Computed values

Compound; System; Theory; Remark; Ga 1s binding energy shift without final-state effects, relative to the Ga average in the defect-free film [eV]; Initial-state chemical shift of the Ga 1s XPS binding energy from the same atom's defect-free value [eV]
amorphous InGaZnO_x (In/Ga/Zn molar ratio 1/2/1); "Ga atom (bonded to 4 O; 3.41 Å from the defect) at an O vacancy holding two H (charge 0; as two H on metals; the missing O was bonded to 2 In, 1 Ga and 1 Zn; nearest metals Zn at 2.1 Å, In at 2.2 Å, Ga at 2.3 Å, In at 2.4 Å and In at 3.3 Å)"; r²SCAN; "not checked against measurements; a learned potential made the glass; with the core hole its sign may differ"; -0.47; -0.27
amorphous InGaZnO_x (In/Ga/Zn molar ratio 3/2/1); "Ga atom (bonded to 4 O; 3.24 Å from the defect) at an O vacancy (charge 0; the missing O was bonded to 1 In, 1 Ga and 1 Zn; nearest metals Zn at 1.6 Å, Ga at 1.6 Å, In at 2.2 Å, Ga at 3.2 Å and Ga at 3.7 Å)"; r²SCAN; "not checked against measurements; a learned potential made the glass; with the core hole its sign may differ"; 0.04; -0.24
amorphous InGaZnO_x (In/Ga/Zn molar ratio 1/4/1); "Ga atom (bonded to 4 O; 3.50 Å from the defect) at an O vacancy (charge +2; the missing O was bonded to 1 Ga and 2 Zn; nearest metals Ga at 2.2 Å, Zn at 2.4 Å, Zn at 2.6 Å, Ga at 3.2 Å and Ga at 3.5 Å)"; r²SCAN; "not checked against measurements; a learned potential made the glass; includes a lasting rearrangement of the glass; without the cell's charged background, about 0.2 eV higher per unit of positive charge; with the core hole its sign may differ"; 0.56; 0.61
amorphous InGaO_x (In/Ga = 1/5); "Ga atom (bonded to 4 O and 1 H; to 5 O without the defect; 1.93 Å from the defect) at interstitial H (charge -1; as H on metal; nearest metals Ga at 1.6 Å, Ga at 1.9 Å, Ga at 2.6 Å, Ga at 2.9 Å and Ga at 3.0 Å)"; r²SCAN; "not checked against measurements; a learned potential made the glass; usually not the lowest form at this charge; without the cell's charged background, about 0.2 eV higher per unit of positive charge; with the core hole its sign may differ"; 0.20; -0.10
amorphous GaZnO_x (Ga/Zn = 1/1); "Ga atom (bonded to 4 O; 3.53 Å from the defect) at an O vacancy holding one H (charge +1; as H on metal; the missing O was bonded to 2 Ga and 1 Zn; nearest metals Ga at 1.8 Å, Zn at 2.0 Å, Ga at 3.1 Å, Ga at 3.5 Å and Zn at 3.6 Å)"; r²SCAN; "not checked against measurements; a learned potential made the glass; without the cell's charged background, about 0.2 eV higher per unit of positive charge; with the core hole its sign may differ"; -0.07; 0.08
amorphous GaZnO_x (Ga/Zn = 5/1); "Ga atom (bonded to 5 O; 3.85 Å from the defect) at an O vacancy (charge 0; the missing O was bonded to 3 Ga; nearest metals Ga at 1.5 Å, Ga at 1.6 Å, Ga at 2.2 Å, Ga at 3.1 Å and Zn at 3.5 Å)"; r²SCAN; "not checked against measurements; a learned potential made the glass; with the core hole its sign may differ"; -0.37; -0.14
am-Ga2O3; "Ga atom (bonded to 5 O; 3.83 Å from the defect) at an O vacancy (charge 0; the missing O was bonded to 3 Ga; nearest metals Ga at 1.4 Å, Ga at 1.8 Å, Ga at 2.2 Å, Ga at 2.8 Å and Ga at 3.0 Å)"; r²SCAN; "not checked against measurements; a learned potential made the glass; with the core hole its sign may differ"; 0.07; 0.04
amorphous InGaZnO4 (cooled at 3 K/ps); "Ga atom (neighbours O at 1.85, 1.88, 1.92, 1.94 and 2.23 Å; nearest metal Zn at 2.91 Å; 2.34 Å from the defect) at an O vacancy (charge +2; the missing O was bonded to 2 In and 1 Ga; nearest metals Ga at 2.3 Å, In at 2.5 Å, Zn at 2.6 Å, In at 2.9 Å and Zn at 3.2 Å)"; r²SCAN; "not checked against measurements; a learned potential made the glass; includes a lasting rearrangement of the glass; without the cell's charged background, about 0.2 eV higher per unit of positive charge; with the core hole its sign may differ"; 0.41; 0.66